amorphous InGaZnO4, Zn atom (with a share of the trapped electrons; neighbours O at 1.99, 1.99 and 2.19 Å; nearest metal In at 2.55 Å; 1.61 Å from the defect) at an O vacancy holding one H (charge -1; as H on metal; the missing O was bonded to 3 In and 1 Zn; nearest metals Zn at 1.6 Å, In at 1.9 Å, In at 2.4 Å, In at 2.4 Å and Ga at 3.5 Å) by r2SCAN meta-GGA (remark: not checked against measurements; a learned potential made the glass; metals trap two of the electrons, and in HSE06 such forms are almost never as stable as charge +1; without the cell's charged background, about 0.2 eV higher per unit of positive charge; with the core hole its sign may differ) -> initial-state Zn 1s binding-energy shift (relative to its element's mean in the defect-free film) 0.85 eV, initial-state Zn 1s binding-energy shift (relative to the same atom without the defect) 0.39 eV
BuSH adsorbed on bare NiAl(110), non-dissociative adsorption, θ = 1.08 nm⁻² by rev-vdW-DF2 (remark: the same calculation in r2SCAN+rVV10 missed its lab check) -> adsorption energy (negative if bound) -0.86 eV
amorphous Si3N4 with 4.3 NH2 and 4.3 NH per nm², reaction N-H* + HfCp(NMe2)3 → N-Hf(C5H5)(NMe2)2* + HNMe2 (HfCp(NMe2)3 = (cyclopentadienyl)tris(dimethylamido)hafnium) at a full inhibitor layer of acetic acid (bound by AcOH + NH2* → C2H3O2* + NH3; 4.3 per nm²), 1.16 nm² cell by r2SCAN+rVV10 (remark: not checked against measurements; a spectator ligand has slipped on or left its metal; its edge-sharing tetrahedra may be unusually reactive; one patch of a glass that a learned potential made; the slab has a lower form) -> reaction energy (from the separated reactants to the adsorbed products) 1.19 eV
reaction Rh(CH2CHCH2)* → Rh* + CH2CHCH2* on Al/Rh-terminated RhAl(110) by optB88-vdW//rev-vdW-DF2 (remark: this method puts whole depositions too far uphill) -> reaction energy (each species adsorbed separately) 0.31 eV
H interstitial near the interfaces of a HfO2/SiO2/Si(110) gate stack, 2.7 Å into the amorphous SiO2 from interface 3, the second interface of SiO2 with HfO2, bonded to 1 O at charge +1, bonded to 2 Hf at charge -1 by r2SCAN meta-GGA (remark: one site in one model; shallow levels aren't counted; its depth differs with its charge) -> stable charge with the Fermi level at the VBM of Si 1 e, stable charge with the Fermi level at the CBM of Si -1 e
gaseous tris(dimethylamido)bismuth (Bi(NMe2)3), Bi atom (bonded to 3 N), in the isolated-molecule limit by RPBE ΔSCF on r2SCAN+rVV10 geometries (remark: its lab check passed, but lacked some of these elements; its calibration, in a metal, may not carry over) -> core-level Bi 4f7/2 binding energy (from the vacuum level, calibrated to one measured line) 163.67 eV
reaction Ti(CH3CH(CH3)O)3(NH2)* → Ti(CH3CH(CH3)OH)(CH3CH(CH3)O)2(NH)* on N/Ti-terminated TiN(100) by rev-vdW-DF2 (remark: this method puts whole depositions too far uphill) -> reaction energy (each species adsorbed separately) 1.64 eV
the reaction CH3C(CH2)CH3* → CH3C(CH2)CH2* + H* on Ru(10-11) by rev-vdW-DF2 -> C-H distance in the transition state (breaking bond) 1.45 Å, magnitude of the transition state's imaginary frequency (rigid slab) 588 cm-1, net Bader charge on the adsorbate in the transition state -0.30 e, zero-point correction to the forward barrier -0.11 eV